DFT results

With HSE06, we obtain for tetragonal Si3W5 (space group I4/mcm, No. 140) (at 6 gigapascals) an atomic volume of 13.9 Å3/atom.